First-principles data

Crystal & Symmetry & System & Method & Remark & E$_{vac}$ − E$_F$ [eV] \\
\hline
WRu5 & - & (10-10) film, about 8 Å thick ({11-20} on the underlying hexagonal axes), with Co for the outermost Ru & HSE06 hybrid DFT & - & 4.74 \\
W$_6$Ni$_7$(10-11) surface & R-3m & 12.1 Å thick & vdW-DF3-opt1 & - & 4.79 \\
La$_3$Pd$_2$CuIn$_3$(10-10) surface & P-62m & 19.7 Å thick & r²SCAN+SOC & - & 2.67 \\
Y$_2$FeGa$_6$ & - & slab model of the (111) surface, approximately 15 Å thick, indexed in the ordered unit cell, with In on the outermost Ga sites & GGA-PBEsol & - & 4.33 \\
MoCoNi$_2$(001) surface & Cmcm & 8.3 Å thick & r²SCAN+rVV10 & - & 5.23 \\
Nb$_2$Sn(001) surface & I4/mmm & 4.5 Å thick & r²SCAN+SOC & - & 3.39 \\
B19 TiAu(100) surface & - & 18.4 Å thick & AM05 & doubtful & 3.91 \\
AgBrCl & - & neutral Br-on-Cl antisite in a sheet, 36-atom simulation cell & GGA-PBEsol & doubtful & 6.14 \\
BaPtBi$_3$(010) surface & Pmn2$_1$ & 13.1 Å thick & vdW-DF-C09 & - & 2.93 \\
K$_2$NaCdF$_6$(100) surface & I4/m & 12.0 Å thick & r2SCAN meta-GGA & - & 8.05 \\
ZrCoPt$_2$ & - & slab model of the (100) surface, approximately 8 Å in thickness, {110}-oriented with respect to the parent tetragonal axes & BEEF-vdW & - & 4.53 \\
AuNiSb(110) surface & F-43m & 10.6 Å thick & HISS+SOC & - & 4.98 \\
Co$_4$AgAl$_5$(110) surface & P4/mmm & 6.0 Å thick & SG4 & - & 4.72 \\
Ir3Co & R-3m & (11-20) surface, 6.7 Å film & BEEF-vdW & - & 4.85 \\
Co$_8$Sn(101) surface & I4/mmm & 9.7 Å thick & r²SCAN+rVV10 & - & 4.22 \\
ScInAl(11-20) surface & P-6m2 & 13.9 Å thick & HSE06 hybrid DFT & - & 4.25 \\
WPd$_5$Cu$_4$(110) surface & P4/mmm & 5.9 Å thick & r2SCAN meta-GGA & - & 4.87 \\
MgZnIn & - & slab model of the (11-20) surface, thickness ~9 Å, Sn replacing the outermost In atoms & HSE06 hybrid DFT & - & 4.23 \\
ScRh$_4$(110) surface & I4/m & 8.6 Å thick & r2SCAN meta-GGA & - & 4.73 \\
Mg2Si & Fm-3m & (311) surface, 11.4 Å film & N12 & - & 3.42 \\
Zr$_2$TiN(100) surface & Immm & 4.9 Å thick & r²SCAN+SOC & - & 2.86 \\
FeIr$_5$(010) surface & Cm & 4.1 Å thick & r2SCAN meta-GGA & - & 4.88 \\
La$_2$Rh$_2$Pd(101) surface & P4/mbm & 6.9 Å thick & GGA-PBEsol & - & 2.93 \\
V5Ru6Zn & Cmmm & (010) surface, 12.6 Å film & r²SCAN+SOC & - & 4.90 \\